CH2CHOH adsorbate on Ru(0001) by rev-vdW-DF2 → intra-adsorbate O–H bond length 0.98 Å
polar orthorhombic ZrO2 with Ti substituting for 6.25% of the cations, ε = -1% (biaxial), (111) film, Zr30Ti2O64 SQS supercell, uniform P reversal, oxygen moving across the cation planes via a Pbcm structure by LDA (remark: not checked against measurements) → transition-state energy for polarization switching, relative to the initial polar state 111.2 meV per formula unit, energy of the switched state relative to the initial state, with the dopant sites unchanged -1.5 meV per formula unit, spontaneous polarisation along c, taken as half the switched charge 65.2 μC cm⁻²
an isolated pair of neutral Co and Pt atoms, lowest electronic state found, the interaction energy over the bare nuclei's repulsion by scalar-relativistic r2SCAN (remark: not checked against measurements) → screening function Φ(R = 0.35 Å) 0.0866, screening function Φ(R = 0.4 Å) 0.0670, screening function Φ(R = 0.45 Å) 0.0528, screening function Φ(R = 0.5 Å) 0.0422, screening function Φ(R = 0.6 Å) 0.0271, screening function Φ(R = 0.7 Å) 0.0171
amorphous TiO2 with 4.1 OH per nm², reaction O-H* + Ru(PhEt)(Et-chd) → O-Ru(PhEt)(Et-chd·H)* (Ru(PhEt)(Et-chd) = (1-ethyl-1,4-cyclohexadiene)(ethylbenzene)ruthenium), 1.46 nm² cell by optB88-vdW//r2SCAN+rVV10 (remark: not checked against measurements; one patch of a glass that a learned potential made) → reaction energy before product desorption, relative to the separated reactants, with the surface annealed -1.81 eV
OH-terminated α-quartz SiO2(0001) (9.7 geminal OH per nm²) after uptake of 4.2 HCl per nm², 1.44 nm² supercell by r2SCAN+rVV10 → mean Bader charge before modification of surface O bonded to 1 H of the added atoms -1.47 e, mean Bader charge of surface O bonded to 1 added H, after modification -1.45 e
Sc adatom on a free-standing 1T-ZrS2 monolayer containing a single top-layer S vacancy by r2SCAN+rVV10 (remark: not checked against measurements; may not be converged) → out-of-plane migration barrier through the layer, starting at the deepest site 2.16 eV
perovskite polymorph of CaTiO3, P21/m structure, constrained to the LaNiO3 lattice in the (001) film plane by GGA-PBEsol (remark: not checked against measurements; its symmetry isn't settled) → strain energy referenced to the fully relaxed, stress-free cell 0.3 meV per formula unit, mean of the two in-plane principal stresses (tension taken as positive) -0.6 GPa, in-plane biaxial strain (tensile positive) -0.21 %
reaction Rh(C2H4)2(acac)* → Rh(CH3C(O)CHC(CH2)O)(C2H4)2* + H* on Rh(111) precovered with 23.5 B per nm², 1.57 nm² cell, acac: acetylacetonate by optB88-vdW//rev-vdW-DF2 (remark: the same calculation in rev-vdW-DF2 missed its lab check on clean surfaces' barriers; the layer has a lower arrangement that the search missed; the search may have missed a lower arrangement of the layer) → TS energy vs. gas-phase reactant -0.74 eV
single gas-phase pair of neutral Sc and Os atoms, CM-frame energies, classical scattering off the repulsive wall of the lowest electronic state found by scalar-relativistic r2SCAN (remark: not checked against measurements) → momentum-transfer cross section at 100 eV 3.95 Å², momentum-transfer cross section at 300 eV 2.61 Å², momentum-transfer cross section at 1000 eV 1.50 Å², momentum-transfer cross section at 3000 eV 0.799 Å²
single gas-phase pair of neutral Y and Cd atoms, zero of energy at infinitely separated atoms, lowest electronic state obtained by scalar-relativistic MP2 (remark: not checked against measurements) → V(r = 1 Å) 214.4 eV, V(r = 1.1 Å) 138.9 eV, V(r = 1.2 Å) 92.28 eV, V(r = 1.3 Å) 62.34 eV, V(r = 1.4 Å) 42.61 eV, V(r = 1.5 Å) 29.43 eV
amorphous In-Ga-Zn oxide (In:Ga:Zn = 5:1:6), Ga atom (bonded to 4 O; 2.68 Å from the defect) at interstitial H (charge -1; as a hydroxyl; nearest metals Zn at 2.4 Å, Zn at 2.5 Å, Zn at 2.5 Å, Ga at 2.7 Å and In at 2.8 Å) by r²SCAN (remark: not checked against measurements; a learned potential made the glass; it may ionize in a larger cell; metals trap two of the electrons, and in HSE06 such forms are almost never as stable as charge +1; includes a lasting rearrangement of the glass; without the cell's charged background, about 0.2 eV higher per unit of positive charge; with the core hole its sign may differ) → initial-state contribution to the Ga 1s binding energy shift from the average over Ga atoms in the defect-free film 0.11 eV, initial-state Ga 1s core-level binding energy shift relative to the same atom in the defect-free structure 0.28 eV
solid V(C5H5)2, molecular crystal, space group P21/c, 2 formula units per primitive cell by rev-vdW-DF2 (remark: this method missed its lab check on differences between like compounds; this functional's sublimation energies depend on the pseudopotentials) → static sublimation energy without vibrational contributions 83.9 kJ/mol, molar sublimation enthalpy Δ_subH_m(298 K) 78.0 kJ/mol, energy cost of breaking up the lattice into free molecules without geometry relaxation 84.9 kJ/mol, energy change upon gas-phase geometry optimization of a molecule extracted from the crystal -1.1 kJ/mol
the reaction MoO(OH)Cl2* → MoO2Cl2* + H* on Mo(321) by harmonic transition-state theory on RPBE//rev-vdW-DF2 → log10(k1/s⁻¹), forward step, T = 200 °C 4.9, log10(k1/s⁻¹), forward step, T = 300 °C 6.3, log10(k1/s⁻¹), forward step, T = 400 °C 7.3, log10 of the site-normalized backward rate constant in s⁻¹ at unit coverages, 300 °C -1.1
reaction of [Fe(H2O)6]²⁺ with C5H7O2⁻ in water to give [Fe(C5H7O2)(H2O)4]⁺ and 2 H2O, ligand, in any protonation state: acetylacetonate by ωB97M-V/SMD//B3LYP-D4 with 12 explicit outer waters (remark: this method missed its lab check; the method's mean absolute error on like measurements is 1.8 log units) → log stability constant (log₁₀ K) at 25 °C 9.5, ΔrG⦵(25 °C) -54.0 kJ/mol
gas-phase reaction SnH3(vinyl) → SnH2 + C2H4 by PBE0-D3(BJ) (remark: not checked against measurements) → ΔH_rxn at 298 K 63.1 kJ/mol, ΔS(298 K, 1 bar) for the reaction 136 J/(mol K)
Hf0.5Zr0.5O2:Mg (Pca2₁, 6.25% cation-site substitution, 3.12% of O sites vacant for charge balance), unstressed, one Hf15Zr15Mg2O62 special quasi-random structure, single-domain, long axis labelled 1, positive 3 along the polarization relative to the fluorite parent phase by r²SCAN (remark: not checked against measurements) → stiffness matrix element C11 341 GPa, stiffness matrix element C22 381 GPa, stiffness matrix element C33 393 GPa, stiffness matrix element C23 129 GPa, stiffness matrix element C13 102 GPa, stiffness matrix element C12 133 GPa
aqueous conversion of [CeBr(H2O)8]²⁺ (tricapped trigonal prismatic, doublet) to [CeBr(H2O)7]²⁺ (dodecahedral, doublet), reaction balanced with liquid water by PBE0-D3(BJ)/SMD//B3LYP-D4 with no outer waters (remark: not checked against measurements) → Gibbs energy change under standard-state conditions at 25 °C -0.8 kJ/mol
gas-phase dissociative electron attachment e⁻ + BMe2(OiPr) → BMe(OiPr)⁻ + CH3 by CCSD(T)//ωB97X-D3(BJ) (remark: not checked against measurements) → reaction threshold energy from thermochemistry at 0 K 4.09 eV
wurtzite gallium nitride, Cu(Ga) center, charge 0, spin 1, about Cs symmetry, nucleus: N with 3 Ga at 1.95 to 1.96 Å and 1 Cu at 1.99 Å, 1.99 Å from the atom with the most spin, mean of 2 alike by r2SCAN on HSE06 geometries → ¹⁴N NQCC 1.33 MHz, spin density integrated over the atom's Voronoi cell 0.304 electrons
niobium arsenide in I4_1md, tetragonal, unsupported 1.18-nm-thick nanosheet with (001) faces, made, 8-atomic-layer slab, asymmetrically terminated, topmost layer Nb by PBEsol on rescaled r2SCAN geometries (remark: this method missed its lab check on elements' work functions) → WF (avg. of top and bottom faces) 4.47 eV
AlN(10-10) with NH2 and H coadsorbed on all surface Al and N sites, respectively (one per site), reaction N-AlMeCl* + NH2 → N-AlCl(CH2)* + NH3 (hydrogen abstraction by a radical; following N-H* + AlMe2Cl → N-AlMeCl* + CH4; the grafted Al is bonded to one N and one NH2 of the surface), cell area 0.93 nm² by r2SCAN+rVV10 (remark: charges from the smooth valence density) → QTAIM charge on the reacting C atom at the transition state -0.74 e, QTAIM charge on the reacting H atom at the transition state 0.22 e, QTAIM charge on the reacting N atom at the transition state -0.99 e
hydroxylated monoclinic ZrO2(-111), with 4.5 bridging OH per nm², reaction HfCpCl3 → Hf(C5H5)Cl2* + Cl* (HfCpCl3 = trichloro(cyclopentadienyl)hafnium), 1.33 nm² cell by HSE06-D3(BJ)//r2SCAN+rVV10 (remark: r2SCAN+rVV10 missed its lab check on barriers; includes a rearrangement of the surface) → energy barrier with respect to the adsorbed state 0.81 eV
interstitial O in a non-crystalline In-Ga-Zn mixed oxide (In:Ga:Zn = 1:3:6 by moles of metal), Fermi energy at EC, chemical potential set by ½O2 by DD-PBE0 (remark: a learned potential made the glass; not checked against measurements, and a related check on crystals missed) → standard deviation of the formation energy over sites, charge state 0 0.25 eV, standard deviation of the formation energy over sites, charge state -2 0.32 eV
In2O3 (amorphous), O atom (bonded to 4 In; 3.11 Å from the defect) at an O vacancy holding one H (charge -1; as H on metal; the missing O was bonded to 3 In; nearest metals In at 2.1 Å, In at 2.4 Å, In at 2.5 Å, In at 3.2 Å and In at 3.6 Å) by LAK on r2SCAN geometries (remark: such values missed their lab check; a learned potential made the glass; it may ionize in a larger cell; metals trap two of the electrons, and in HSE06 such forms are almost never as stable as charge +1; includes a lasting rearrangement of the glass; the sign means little, as η is near 1) → nuclear quadrupole coupling constant C_Q of ¹⁷O 1.41 MHz